formula, symmetry, system, theory, remark, result
WO3, #14, "Sr_W, in the growth that favours it most, with chemical potentials relative to the elements of -6.95 eV for Sr and -5.96 eV for W", r2SCAN with HSE06 band edges, not converged with the cell's size; not checked against measurements, charge-state -2 formation energy (E_F at the VB maximum) 10.46 eV; charge-state -3 formation energy (E_F at the VB maximum) 12.97 eV; charge-state -4 formation energy (E_F at the VB maximum) 14.38 eV; E_form (E_F at midgap) 7.31 eV
MgAl2O4 spinel, Fd-3m, "interstitial Ta, with the pure elements as reservoirs", HSE06, a lower state may be missing; a hybrid suits this metal reservoir poorly; not checked against measurements, charge-state 0 formation energy (E_F at the VB maximum) 12.06 eV; charge-state -1 formation energy (E_F at the VB maximum) 18.83 eV; charge-state -2 formation energy (E_F at the VB maximum) 25.99 eV
ceria (CeO2), -, "Ru on Ce's site, with the pure elements as reservoirs", HSE06, not converged with the cell's size; a hybrid suits this metal reservoir poorly; not checked against measurements, charge-state -3 formation energy (E_F at the VB maximum) 19.25 eV
galena (PbS), -, "Sn_S, with the pure elements as reservoirs", HSE06, not checked against measurements, charge-state +4 formation energy (E_F at the VB maximum) 1.75 eV
GaAlSb2, #115, "Na_i, an ordered alloy, in the growth that favours it most, with chemical potentials relative to the elements of -0.78 eV for Na", r2SCAN+rVV10 with HSE06 band edges + a hydrogenic model with r2SCAN's band mass, a lower state may be missing; not checked against measurements, charge-state 0 formation energy (E_F at the VB maximum) 1.31 eV
rhombohedral BaTiO3, -, "Pd_Ti, in the growth that favours it most, with chemical potentials relative to the elements of -0.08 eV for Pd and -8.65 eV for Ti", r2SCAN with HSE06 band edges, not checked against measurements, charge-state +1 formation energy (E_F at the VB maximum) -0.15 eV; charge-state 0 formation energy (E_F at the VB maximum) 0.54 eV; charge-state -1 formation energy (E_F at the VB maximum) 2.63 eV; charge-state -2 formation energy (E_F at the VB maximum) 4.72 eV; E_form (E_F at midgap) 0.54 eV
luzonite Ga3AlAs4, -, "Mn_Ga, an ordered alloy, in the growth that favours it most, with chemical potentials relative to the elements of -1.03 eV for Mn and -0.9 eV for Ga", r2SCAN with HSE06 band edges, not converged with the cell's size; not checked against measurements, charge-state 0 formation energy (E_F at the VB maximum) 1.22 eV
Bi3SbTe6, #166, "Br_Te, an ordered alloy, on the 3a site with 6 Bi neighbours at a mean 3.26 Å, in the growth that favours it most, with chemical potentials relative to the elements of -1.08 eV for Br and -0.22 eV for Te", r2SCAN+rVV10 with HSE06 band edges + a hydrogenic model with r2SCAN's band mass, not checked against measurements, charge-state 0 formation energy (E_F at the VB maximum) 0.59 eV
rhombohedral Bi2Se3, -, "Al_i, in the growth that favours it most, with chemical potentials relative to the elements of -1.53 eV for Al", r2SCAN+rVV10 with HSE06 band edges, a lower state may be missing; not checked against measurements, charge-state +3 formation energy (E_F at the VB maximum) -1.05 eV; E_form (E_F at midgap) 0.16 eV
HfZrO4, #65, "Cd_Zr, in the growth that favours it most, with chemical potentials relative to the elements of -1.42 eV for Cd and -9.04 eV for Zr", r2SCAN with HSE06 band edges, the host itself is unstable; the chemical potentials are unsure; not checked against measurements, charge-state +1 formation energy (E_F at the VB maximum) 3.47 eV; charge-state -1 formation energy (E_F at the VB maximum) 4.49 eV; charge-state -2 formation energy (E_F at the VB maximum) 5.33 eV; E_form (E_F at midgap) 0.03 eV
zinc-blende ZnS, F-43m, "Sn on Zn's site, in the growth that favours it most, with chemical potentials relative to the elements of -0.47 eV for Sn and -1.47 eV for Zn", r2SCAN with HSE06 band edges, not checked against measurements, charge-state +2 formation energy (E_F at the VB maximum) -1.53 eV; charge-state +1 formation energy (E_F at the VB maximum) -0.04 eV; charge-state 0 formation energy (E_F at the VB maximum) 1.81 eV; charge-state -1 formation energy (E_F at the VB maximum) 5.51 eV; charge-state -2 formation energy (E_F at the VB maximum) 9.09 eV; E_form (E_F at midgap) 1.64 eV
Ge4SeS3, #2, "Sc_Ge, an ordered alloy, on the 2i site with 3 S neighbours at a mean 2.44 Å, in the growth that favours it most, with chemical potentials relative to the elements of -4.65 eV for Sc and 0 eV for Ge", r2SCAN+rVV10 with HSE06 band edges, not checked against measurements, charge-state +1 formation energy (E_F at the VB maximum) 0.85 eV; E_form (E_F at midgap) 1.66 eV